DFT results

compound	symmetry	system	functional	remark	result	lab value
GaAu3Ca2	#25	at the lattice parameters of Ba2Au3Ga	DFT (r2SCAN)	without LO-TO splitting	top optical phonon 154 cm⁻¹	-
CsNbO3	R3m	-	hybrid DFT (HSE06)	-	theoretical smallest direct gap 5.256 eV	-
ZnCuYMg	#216	-	DFT (LDA)	-	energy of formation -0.28 eV per atom	-
Sr2KNSe	#123	-	DFT-PBEsol	-	volume 26.4 Å³ per atom	-
Ba2CN2BrI	#8	-	DFT (r2SCAN)	-	volume 29.3 Å³ per atom	-
Zn3MnTe4	#111	under biaxial strain of -0.8% in the (110) plane	hybrid DFT (HSE06)	-	strain normal to the (110) plane 0.633 %	-
HgZn3STe3	R3m	-	PET-OMAD-S+D3(BJ) (machine-learned potential)	without LO-TO splitting	top optical phonon 315 cm⁻¹	-
V2InLuO8	#82	-	DFT-PBEsol	-	energy of formation -2.53 eV per atom	-
Hf4TaW3Si4	I-42m	-	DFT (r2SCAN)	-	density 12.68 g/cm³; mean distance to the nearest neighbour 2.682 Å; lattice constant a 5.322 Å; lattice constant c 14.41 Å; mean distance from Ta to its 8 nearest neighbours 2.668 Å; mean distance from W to its 8 nearest neighbours 2.660 Å	-
Sn2Ge3S2Se3	#160	at p = 1 GPa	DFT-PBEsol	without LO-TO splitting	top optical phonon 242 cm⁻¹	-
tungsten(IV) sulfide	#194	at the lattice parameters of WSe2	r2SCAN+rVV10	-	theoretical band gap 0.63 eV	unstrained WS2 (2H, P63/mmc): band gap 1.3 eV (indirect)
MnLa3N	#123	-	hybrid DFT (HSE06)	doubtful	highest zone-centre vibration of the computed cell 334.5 cm⁻¹	-
NiCu2Si	I-4m2	-	DFT-PBEsol	-	elastic Debye temperature 400.4 K	-
Mg2S3O	#4	-	DFT-PBEsol	-	bulk modulus 72 GPa	-
K2La2SSe3	P3m1	-	DFT-PBEsol	-	energy of formation -1.82 eV per atom	-
L12 FeNi3	#221	under biaxial strain of +2.4% in the (001) plane	DFT (r2SCAN)	-	net moment 1.34 μB per atom	unstrained FeNi3 (Cu3Au type, Pm-3m): saturation moment per atom 1.2 μB (0 K, ordered state)
Cu3Ag2Ta	#99	at p = 4 GPa	DFT (r2SCAN)	without LO-TO splitting	top optical phonon 233 cm⁻¹	-
FeLaF6	#225	-	DFT-PBEsol	-	volume 19.2 Å³ per atom	-
PdCaF6	#225	-	DFT (r2SCAN)	-	density 3.044 g/cm³; mean distance to the nearest neighbour 1.947 Å; lattice constant a 8.283 Å; mean distance from the Ca site to its 6 nearest neighbours 2.236 Å	PdCaF6 (LiSbF6 type, R-3): density 3.8 g/cm³ (direct density measurement)
CuCdAu2Sc2	#139	-	r2SCAN+SOC	-	density of states within about 0.4 eV of the Fermi level 0.295 states/eV per atom	-
rhombohedral lanthanum iron oxide	#167	-	hybrid DFT (HSE06)	doubtful	theoretical band gap 1.94 eV	-
BiBa4P3O10	#1	-	SevenNet-0+D3(BJ) (machine-learned potential)	-	energy of formation -2.40 eV per atom	-
Al2InN3	#156	-	SevenNet-l3i5 (machine-learned potential)	-	lowest optical phonon at the zone centre (negative if imaginary) 61.10 cm⁻¹	-
PbCdCu2STe3	#8	-	DFT-PBEsol	-	energy of formation -0.16 eV per atom	-
Cd3Te2Cl2	#199	-	DFT-PBEsol	without LO-TO splitting	top optical phonon 194 cm⁻¹	-
Al2TaTi	#10	-	HISS	-	theoretical band gap 0.00 eV	-
Rh2Ni2Mg3In	Fmmm	+3% biaxial strain in the (100) plane	hybrid DFT (HSE06)	without LO-TO splitting	top optical phonon 307 cm⁻¹	-
SrHSI	#186	at the lattice parameters of SrHSBr	TPSS	-	theoretical smallest direct gap 4.362 eV	-
InGa5TlSb7	R3m	-	DFT (r2SCAN)	-	lowest optical phonon at the zone centre (negative if imaginary) 20.17 cm⁻¹	-
Ga2InBSb4	#160	-	hybrid DFT (HSE06)	-	theoretical band gap 0.00 eV	-
Zn2CaK2Te4	#12	-	hybrid DFT (HSE06)	-	theoretical smallest direct gap 2.159 eV	-
barium metagermanate	#148	under biaxial strain of -0.5% in the (11-20) plane	DFT (r2SCAN)	-	lowest optical phonon at the zone centre (negative if imaginary) 99.48 cm⁻¹; mean electronic relative permittivity 3.856; long-wavelength refractive index (mean over directions) 1.964	unstrained BaGeO3 (hexagonal): refractive index 1.726 (at 589 nm, greatest principal value)